First-principles data

| Crystal | Case | Functional | Remark | Result |
|---|---|---|---|---|
| rearranged form of fluorinated wurtzite ZnO(10-10), with F | recoil ejection of O from the surface, kick along the outward normal to the O atom, which has 4 O-Zn bonds to the surface and lies 1.75 Å below the highest atom, 1.34 nm² cell at 0 K, one trajectory after a recoil of 7.915 eV | r2SCAN molecular dynamics | - | increase in potential energy at t = 5.63 fs 1.05 eV; increase in potential energy at t = 11.93 fs 2.97 eV; increase in potential energy at t = 18.26 fs 4.69 eV; increase in potential energy at t = 27.92 fs 5.71 eV; increase in potential energy at t = 40.06 fs 6.44 eV; increase in potential energy at t = 55.95 fs 6.78 eV |
| monolayer MoS2 with 1.4 H per nm² added | recoil ejection of H from the surface, kick along the outward normal to the H atom, which has 1 H-S bond to the surface and is outermost, 1.40 nm² cell at 0 K, one trajectory after a recoil of 1.239 eV | r2SCAN molecular dynamics | - | increase in potential energy at t = 3.93 fs 0.65 eV; increase in potential energy at t = 10.21 fs 0.99 eV; increase in potential energy at t = 20.59 fs 1.02 eV; increase in potential energy at t = 31.17 fs 0.97 eV |
| 4H-SiC(0001), with one H on each top Si atom | recoil ejection of SiH from the surface, kick 50° from the outward normal at a random open azimuth to the group SiH as a whole, which has 3 Si-C bonds to the surface and whose Si lies 1.49 Å below the highest atom, 0.98 nm² cell at 0 K, one trajectory after a recoil of 14.91 eV | r2SCAN molecular dynamics | - | increase in potential energy at t = 8.36 fs 3.84 eV; increase in potential energy at t = 17.41 fs 7.81 eV; increase in potential energy at t = 29.84 fs 9.57 eV; increase in potential energy at t = 43.39 fs 10.08 eV; increase in potential energy at t = 59.97 fs 10.19 eV; increase in potential energy at t = 78.38 fs 10.75 eV |
| initially bare Si(100), with buckled dimers (p(2×2)), then modified (added HBr: 3.4 per nm²) | recoil ejection of SiBr from the surface, kick along the outward normal to the group SiBr as a whole, which has 3 Si-Si bonds to the surface and whose Si lies 2.07 Å below the highest atom, 1.18 nm² cell at 0 K, one trajectory after a recoil of 19.03 eV | r2SCAN molecular dynamics | - | increase in potential energy at t = 9.03 fs 0.93 eV; increase in potential energy at t = 18.41 fs 2.67 eV; increase in potential energy at t = 28.05 fs 4.40 eV; increase in potential energy at t = 38.02 fs 5.59 eV; increase in potential energy at t = 50.14 fs 6.62 eV; increase in potential energy at t = 61 fs 7.48 eV |
| bare monoclinic HfO2(-111) | one impact of a neutral 25 eV Cl atom, incident along the normal, aimed at a point 0.1 Å from the highest Hf atom, on a line that passes 1.69 Å from O at the top and 0.10 Å from Hf 0.9 Å below the top, slab at 0 K, depths below the host's highest atom, negative above it | r2SCAN molecular dynamics | the total energy wasn't well conserved; one trajectory, not a mean | increase in potential energy at t = 515.3 fs 4.56 eV |
| low-cristobalite SiO2(101) with F at 4.9 per nm² and 3.7 per nm² of added HF | recoil ejection of SiF2(OH) from the surface, kick along the outward normal to the group SiF2(OH) as a whole, which has 1 Si-O bond to the surface and whose Si lies 1.03 Å below the highest atom, 1.63 nm² cell at 0 K, one trajectory after a recoil of 13.49 eV | r2SCAN molecular dynamics | - | increase in potential energy at t = 10.3 fs 1.89 eV; increase in potential energy at t = 20.8 fs 3.71 eV; increase in potential energy at t = 32.06 fs 5.54 eV; increase in potential energy at t = 46.43 fs 7.75 eV; increase in potential energy at t = 65.93 fs 9.70 eV; increase in potential energy at t = 91.43 fs 10.71 eV |
| adsorbate-free TiN(100) | one impact of a neutral 25 eV Ar atom, incident along the normal, aimed at a point 0.1 Å from the highest Ti atom, on a line that passes 0.10 Å from Ti 0.2 Å below the top and 0.10 Å from N 2.2 Å below the top, slab at 0 K, depths below the host's highest atom, negative above it | r2SCAN molecular dynamics | one trajectory, not a mean | increase in potential energy at t = 46.1 fs 16.09 eV; increase in potential energy at t = 63.2 fs 13.83 eV; increase in potential energy at t = 81.1 fs 10.92 eV; increase in potential energy at t = 97.6 fs 7.85 eV; increase in potential energy at t = 114.8 fs 9.71 eV; increase in potential energy at t = 131.7 fs 10.56 eV |
| reconstructed OH-terminated amorphous InGaZnO4 surface after OH-to-Cl exchange at 3.4 nm⁻² | recoil ejection of InCl from the surface, kick along the outward normal to the group InCl as a whole, which has 4 In-O bonds to the surface and whose In lies 1.89 Å below the highest atom, 1.16 nm² cell at 0 K, one trajectory after a recoil of 14.02 eV | r2SCAN molecular dynamics | a learned potential made the glass | increase in potential energy at t = 13.3 fs 1.24 eV; increase in potential energy at t = 25.3 fs 2.30 eV; increase in potential energy at t = 40.3 fs 3.85 eV; increase in potential energy at t = 55.3 fs 5.00 eV; increase in potential energy at t = 73.3 fs 6.16 eV; increase in potential energy at t = 95.8 fs 7.99 eV |
| β-Si3N4(10-10), initially bare, with 2 N replaced by 3 O at 3.0 per nm² | recoil ejection of SiO3 from the surface, kick along the outward normal to the group SiO3 as a whole with ligands that it shared with its neighbours, which has 1 Si-N and 3 O-Si bonds to the surface and whose Si lies 1.04 Å below the highest atom, 1.32 nm² cell at 0 K, one trajectory after a recoil of 27.13 eV | r2SCAN molecular dynamics | - | increase in potential energy at t = 66.2 fs 15.75 eV; increase in potential energy at t = 78.61 fs 16.23 eV; increase in potential energy at t = 93.87 fs 17.01 eV; increase in potential energy at t = 110.17 fs 16.39 eV |
| GaN(0001), with three Cl for every four top Ga atoms | recoil ejection of Ga from the surface, kick along the outward normal to the Ga atom, which has 3 Ga-N and 2 Ga-Cl bonds to the surface and lies 2.12 Å below the highest atom, 1.05 nm² cell at 0 K, one trajectory after a recoil of 7.093 eV | r2SCAN molecular dynamics | may be off, as the trajectory didn't conserve energy well | increase in potential energy at t = 13.47 fs 1.14 eV; increase in potential energy at t = 25.66 fs 2.92 eV; increase in potential energy at t = 48.11 fs 3.90 eV; increase in potential energy at t = 81.8 fs 5.34 eV; increase in potential energy at t = 123.9 fs 5.57 eV; increase in potential energy at t = 180.04 fs 5.47 eV |
| monolayer of WSe2 | one impact of a neutral 25 eV H atom, incident along the normal, aimed at a point 0.1 Å from the highest W atom, on a line that passes 1.84 Å from Se at the top and 1.87 Å from Se at the top, slab at 0 K, depths below the host's highest atom, negative above it | r2SCAN molecular dynamics | one trajectory, not a mean | increase in potential energy at t = 5.4 fs 24.67 eV; increase in potential energy at t = 6.5 fs 3.47 eV; increase in potential energy at t = 7.4 fs 0.59 eV; increase in potential energy at t = 8.3 fs 0.26 eV; increase in potential energy at t = 10.2 fs -0.08 eV; increase in potential energy at t = 11.1 fs -0.04 eV |
| Mo(110)-(2×1)-O, 0.5 ML O in threefold hollow sites | one impact of a neutral 25 eV Xe atom, incident along the normal, on a line that passes 0.97 Å from Mo 0.1 Å below the top and 1.70 Å from Mo at the top, slab at 0 K, depths below the host's highest atom, negative above it | r2SCAN molecular dynamics | one trajectory, not a mean | increase in potential energy at t = 1.3 fs -0.06 eV; increase in potential energy at t = 11.6 fs -0.08 eV; increase in potential energy at t = 22.3 fs 0.08 eV; increase in potential energy at t = 33.1 fs 0.89 eV; increase in potential energy at t = 44.3 fs 5.24 eV; increase in potential energy at t = 52.2 fs 11.19 eV |
| initially bare cubic TaN(100), then modified (added Cl: 10.4 per nm²) | recoil ejection of Cl from the surface, kick along the outward normal to the Cl atom, which has 1 Cl-Ta bond to the surface and is outermost, 0.77 nm² cell at 0 K, one trajectory after a recoil of 5.141 eV | r2SCAN molecular dynamics | - | increase in potential energy at t = 9.92 fs 0.49 eV; increase in potential energy at t = 21.26 fs 1.52 eV; increase in potential energy at t = 34.33 fs 2.42 eV; increase in potential energy at t = 49.64 fs 3.07 eV; increase in potential energy at t = 66.46 fs 3.40 eV; increase in potential energy at t = 88.92 fs 3.54 eV |
| GaAs(100)-(2×2), ending in As-S pairs | recoil ejection of S from the surface, kick along the outward normal to the S atom, which has 2 S-Ga and 1 S-As bonds to the surface and lies 0.35 Å below the highest atom, 1.28 nm² cell at 0 K, one trajectory after a recoil of 7.263 eV | r2SCAN molecular dynamics | - | increase in potential energy at t = 93.7 fs 5.59 eV; increase in potential energy at t = 117.76 fs 5.62 eV; increase in potential energy at t = 142.9 fs 5.63 eV |
| freely suspended single-layer graphene | one impact of a neutral 15 eV Ar atom, incident along the normal, aimed at a point 0.1 Å from the highest C atom, on a line that passes 0.10 Å from C at the top and 1.36 Å from C at the top, slab at 0 K, depths below the host's highest atom, negative above it | r2SCAN molecular dynamics | one trajectory, not a mean | increase in potential energy at t = 140.4 fs 5.92 eV |
| uncovered Ru(0001) substrate | one impact of a neutral 35 eV Ar atom, incident along the normal, aimed at a point 0.1 Å from the highest Ru atom, on a line that passes 0.10 Å from Ru at the top and 1.48 Å from Ru 2.0 Å below the top, slab at 0 K, depths below the host's highest atom, negative above it | r2SCAN molecular dynamics | one trajectory, not a mean | increase in potential energy at t = 1 fs -0.03 eV; increase in potential energy at t = 6 fs -0.04 eV; increase in potential energy at t = 11 fs 0.08 eV; increase in potential energy at t = 16 fs 1.12 eV; increase in potential energy at t = 21.4 fs 13.88 eV; increase in potential energy at t = 25.1 fs 25.88 eV |
| initially clean Ge(100)-p(2×2) (asymmetric dimers) with 4.7 HCl/nm² added | recoil ejection of H from the surface, kick along the outward normal to the H atom, which has 1 H-Ge bond to the surface and lies 0.50 Å below the highest atom, 1.28 nm² cell at 0 K, one trajectory after a recoil of 3.377 eV | r2SCAN molecular dynamics | - | increase in potential energy at t = 2.26 fs 1.16 eV; increase in potential energy at t = 5.41 fs 2.46 eV; increase in potential energy at t = 10.36 fs 2.96 eV; increase in potential energy at t = 17.68 fs 3.14 eV |
| 2×1-reconstructed Si0.5Ge0.5(100) with one H on each dimer atom, modified by H-to-Cl replacement at 0.8 per nm² | recoil ejection of SiCl from the surface, kick along the outward normal to the group SiCl as a whole, which has 3 Si-Ge bonds to the surface and whose Si lies 1.94 Å below the highest atom, 1.22 nm² cell at 0 K, one trajectory after a recoil of 8.045 eV | r2SCAN molecular dynamics | - | increase in potential energy at t = 10.32 fs 0.87 eV; increase in potential energy at t = 23.74 fs 2.80 eV; increase in potential energy at t = 36.56 fs 4.22 eV; increase in potential energy at t = 54.16 fs 5.16 eV; increase in potential energy at t = 73.96 fs 5.51 eV; increase in potential energy at t = 98.16 fs 5.78 eV |
| restructured form of amorphous Al2O3 with F | one impact of a neutral 50 eV Ar atom, incident along the normal, on a line that passes 0.41 Å from Al 1.6 Å below the top and 1.94 Å from O 0.8 Å below the top, slab at 0 K, depths below the host's highest atom, negative above it | r2SCAN molecular dynamics | one trajectory, not a mean; a learned potential made the glass | increase in potential energy at t = 32.6 fs 21.21 eV; increase in potential energy at t = 50.4 fs 22.26 eV; increase in potential energy at t = 151 fs 24.02 eV; increase in potential energy at t = 210 fs 17.59 eV; increase in potential energy at t = 261.6 fs 15.98 eV; increase in potential energy at t = 314.4 fs 14.16 eV |
| initially clean Al(111) surface with Br at a coverage of 4.8 × 10¹⁴ cm⁻² | recoil ejection of AlBr from the surface, kick along the outward normal to the group AlBr as a whole with ligands that it shared with its neighbours, which has 7 Al-Al and 1 Br-Al bonds to the surface and whose Al lies 3.38 Å below the highest atom, 0.83 nm² cell at 0 K, one trajectory after a recoil of 3.276 eV | r2SCAN molecular dynamics | - | increase in potential energy at t = 23.26 fs 0.42 eV; increase in potential energy at t = 46.64 fs 0.89 eV; increase in potential energy at t = 73.91 fs 1.27 eV; increase in potential energy at t = 101.18 fs 1.57 eV; increase in potential energy at t = 140.14 fs 1.95 eV; increase in potential energy at t = 186.89 fs 2.23 eV |
| AlN(10-10) with OH on all top-layer Al sites and H on all top-layer N sites, one per site | recoil ejection of NH from the surface, kick along the outward normal to the group NH as a whole, which has 3 N-Al bonds to the surface and whose N lies 2.25 Å below the highest atom, 0.93 nm² cell at 0 K, one trajectory after a recoil of 10.84 eV | r2SCAN molecular dynamics | - | increase in potential energy at t = 95.75 fs 9.25 eV; increase in potential energy at t = 124.25 fs 9.00 eV; increase in potential energy at t = 145.25 fs 9.04 eV |
| initially clean W(110) surface with F at a coverage of 4.7 × 10¹⁴ cm⁻² | recoil ejection of F from the surface, kick along the outward normal to the F atom, which has 3 F-W bonds to the surface and lies 0.12 Å below the highest atom, 0.85 nm² cell at 0 K, one trajectory after a recoil of 5.452 eV | r2SCAN molecular dynamics | - | increase in potential energy at t = 7.45 fs 0.92 eV; increase in potential energy at t = 16 fs 2.27 eV; increase in potential energy at t = 24.5 fs 3.18 eV; increase in potential energy at t = 36.88 fs 3.90 eV; increase in potential energy at t = 51.63 fs 4.23 eV; increase in potential energy at t = 64.92 fs 4.35 eV |